| Compound | Case | Method | Remark | Binding energy (positive if bound) relative to interstitial H 5.1 Å into the GaN (Fermi level at the VBM of GaN) [eV] | Binding energy (positive if bound) relative to interstitial H 5.1 Å into the GaN (Fermi level at mid-gap of GaN) [eV] | Binding energy (positive if bound) relative to interstitial H 5.1 Å into the GaN (Fermi level at the CBM of GaN) [eV] |
|---|---|---|---|---|---|---|
| N dangling bond (backed by three Ga) with added H near the interface of Al2O3 on GaN(0001) | 1.2 Å deep in GaN, interface 2, N-face (000-1) GaN/Al2O3 | DFT-HSE06 | one site in one model; a lower structure may be missing; not checked against measurements | 1.75 | 3.03 | 2.34 |